First-principles data

[DFT-HSE06] Zn₂SeTe (space group No. 25): calculated band-gap energy = 2.01 eV [measured: ZnSe0.5Te0.5 (alloy, F-43m): band gap 2.12 eV]